Q: What does GGA-PBEsol give for cubic perovskite BaNbO3 (Pm-3m, no. 221) ((110) plane strained biaxially by +2%)?
A: The calculated band gap is 0.00 eV.